a-InGaZnO (In:Ga:Zn = 2:1:3), O atom (bonded to 1 In, 1 Ga and 2 Zn; 2.64 Å from the defect) at an O vacancy holding two H (charge +2; as one H on metal and a hydroxyl; the missing O was bonded to 1 In and 3 Zn; nearest metals Zn at 1.7 Å, Zn at 2.2 Å, Zn at 2.2 Å, In at 2.5 Å and Zn at 3.0 Å) by r²SCAN (remark: not checked against measurements; a learned potential made the glass; without the cell's charged background, about 0.2 eV higher per unit of positive charge; with the core hole its sign may differ) → initial-state chemical shift of the O 1s binding energy from its mean in the defect-free film 0.71 eV, initial-state O 1s core-level binding energy shift relative to the same atom in the defect-free structure 0.39 eV
the gas-phase reaction Mo(NEt2)5 → MoH(NEt2)4 + EtN=CHMe by ωB97M(2)//PBE0-D3(BJ) (remark: not checked against measurements) → enthalpy of reaction at 298 K 83.4 kJ mol⁻¹
vapor-phase CoO(OH) splitting into neutral CoO and OH fragments by PBE0-D3(BJ)//ωB97X-D3(BJ) (remark: not checked against measurements) → bond strength (BDE, 0 K) 3.92 eV
h-ZrRuP [P-62m], r2SCAN structure by PBEsol + Boltzmann transport with a constant mean free path (remark: the same calculation in r2SCAN missed its lab check; a component's sign depends on the scattering that is assumed; so anisotropic that a polycrystal's value can lie far from the mean) → ordinary low-field Hall coefficient RH for B ∥ a at 295 K (negative for electrons) 0.649 ×10⁻¹⁰ m³/C, ordinary Hall resistivity per unit field ρH/B at 295 K for weak B along c (negative for electron-like conduction) 21.7 ×10⁻¹⁰ m³/C, direction-averaged initial slope dρ_H/dB of the ordinary Hall resistivity at 295 K (negative if electron-like) 7.68 ×10⁻¹⁰ m³/C
the gas-phase abstraction Ir(EtCp)(cod) + OH → Ir(cyclo[CH2CH2CHCHCH2CHCHCH])(EtCp) + H2O, cod: 1,5-cyclooctadiene by ωB97X-D3(BJ) → ΔS‡(298 K, 1 bar) relative to separated reactants on the doublet surface -141.5 J/(mol K), ΔE_ZPE (doublet TS minus separated reactants) -1.3 kJ mol⁻¹
H-passivated Si(111) (one H per top-layer Si) after substitution of F for H at 2.6 nm⁻², recoil ejection of SiF from the surface, single trajectory, recoil energy 7.678 eV, whole SiF group kicked along the outward surface normal, 3 Si–Si bonds to the surface, group's Si atom 1.62 Å below the topmost atom, 1.15 nm² cell, 0 K by r2SCAN molecular dynamics → potential energy gain after 10.3 fs 1.11 eV, potential energy gain after 20.8 fs 3.09 eV, potential energy gain after 34.3 fs 4.86 eV, potential energy gain after 52.3 fs 5.61 eV, potential energy gain after 74.8 fs 6.40 eV, potential energy gain after 107.8 fs 6.96 eV
the reaction SiI3OCH(CH2N(CH3)2)(CH3)* → SiI2OCH(CH2N(CH3)2)(CH3)* + I* on Ni/Si-terminated NiSi(111) by rev-vdW-DF2 (remark: this method missed its lab check; it probably has a faster way to split) → activation barrier relative to the adsorbed reactant 0.26 eV, Ea,app (from the gas-phase reactant) -1.54 eV
Mo [Im-3m], interstitial S by RPBE + defect scattering theory → residual resistivity increase per at.% of defects, dilute limit 11.2 μΩ cm per at.%
CHOH_ad → HCO_ad + H_ad on RhSi(011) (MnP-type, Si-terminated, axes b < a < c) by harmonic transition-state theory on rev-vdW-DF2 (remark: this method missed its lab check on barriers) → log10 k_fwd (s⁻¹) at 200 °C 9.9, log10 k_fwd (s⁻¹) at 300 °C 10.5, log10 k_fwd (s⁻¹) at 400 °C 10.9, log10(k_rev/s⁻¹) at 300 °C, per site at unit coverages 6.4
a-GaZnO (Ga:Zn = 5:1), O atom (bonded to 3 Ga; to 4 Ga without the defect; 3.36 Å from the defect) at interstitial H (charge +1; as a hydroxyl; nearest metals Ga at 2.3 Å, Ga at 2.4 Å, Ga at 2.5 Å, Ga at 2.5 Å and Ga at 3.1 Å) by r²SCAN (remark: such values missed their lab check; a learned potential made the glass) → ¹⁷O QCC (C_Q) 4.08 MHz, asymmetry ηQ of the quadrupole coupling tensor 0.10
a-InGaZnO (In:Ga:Zn = 2:1:2), In atom (neighbours O at 2.10, 2.12, 2.15, 2.24 and 2.32 Å; nearest metal Zn at 2.99 Å; 3.68 Å from the defect) at interstitial H (charge 0; as H on metal; nearest metals Zn at 1.7 Å, Zn at 1.8 Å, In at 2.9 Å, In at 3.3 Å and In at 3.5 Å) by LAK on r2SCAN geometries (remark: a learned potential made the glass; the structure isn't a minimum in HSE06; the isotropic part lacks core polarization; this form is never the stable one in HSE06) → ¹¹⁵In isotropic hyperfine coupling constant -43.7 MHz, smallest-magnitude principal value of the ¹¹⁵In hyperfine tensor -42.9 MHz, second-strongest principal hyperfine coupling to the indium-115 nucleus -43.6 MHz, ¹¹⁵In A-tensor principal value (largest by absolute value) -44.5 MHz
antipolar orthorhombic (Pbca) ZrO2 with La on 3.12% of the cation sites and F on 1.56% of the anion sites, stress-free, one quasi-random Zr31LaO63F cell by LDA (remark: not checked against measurements) → shortest pseudocubic lattice parameter 5.011 Å, intermediate pseudocubic lattice parameter 5.053 Å, longest pseudocubic lattice parameter 5.222 Å